Calculated properties

| Crystal | Space group | System | Functional | Remark | Result |
|---|---|---|---|---|---|
| wurtzite AlN with 50% Lu on the cation sublattice | - | stress-free, one quasi-random Al24Lu24N48 cell, uniform polarization reversal through the layered hexagonal structure | r²SCAN+rVV10 | this method missed its lab check; real films switch at far lower fields | ideal coercive field from the steepest point of the switching energy profile, forward 12.9 MV/cm; intrinsic E_c from the steepest slope of the path (backward) 11.9 MV/cm |
| diamond (carbon) | - | substitutional molybdenum atom, neutral, 2 unpaired electrons | HSE06 (partly with r²SCAN force constants) + T-matrix and Boltzmann transport | the same calculation in r2SCAN missed its lab check; leaves out scattering by the defect's spin or reorientation; from a small supercell, whose images affect the defect strongly | number density of defects degrading the 300 K lattice thermal conductivity by 10% 1.2e+18 per cm³; number density of defects degrading the 300 K lattice thermal conductivity by 50% 1.7e+19 per cm³ |
| TiC | Fm-3m | randomly placed O atoms on C sites, 2.9 per 100 lattice sites, or 6% of the C sites, atoms at rest, averaged over directions | r²SCAN + Kubo-Greenwood on PBEsol geometries | not checked against measurements; over 15% unsure, as the sampled cells differ; the extrapolation to zero broadening is over 20% unsure | ρ_0 36.5 micro-ohm cm; specific residual resistivity of the defects ρ_0/c 13 μΩ cm per % of sites |
| symmetric Σ9 (221)[1-10] tilt boundary with Al-for-Ni substitution in NiAl (CsCl prototype) | - | 1.35 solute atoms per nm² | GGA-PBEsol | not checked against measurements; a lower structure may exist | ΔE_seg, most stable site, referenced to the like site in bulk NiAl (negative for binding) -1.19 eV |